First-principles data

Compound & Symmetry & Case & Theory & Result \\
\hline
Ba2RuRhPb2 & P-4m2, No. 115 & - & PET-MAD-S 1.6 (machine-learned potential) & ΔE_f -0.34 eV per atom \\
Cu2Al3 & I4/mmm, No. 139 & - & DFT-r2SCAN & ρλ product along [001] 8.083 10⁻¹⁶ Ω m² \\
perovskite GdScO3 & - & under uniaxial strain of +3% in the [100] direction & DFT-HSE06 & theoretical bandgap 5.96 eV \\
MgZn5S2Se4 & Cm, No. 8 & under uniaxial strain of -0.5% in the [001] direction & DFT-PBEsol & theoretical min. direct gap 1.549 eV \\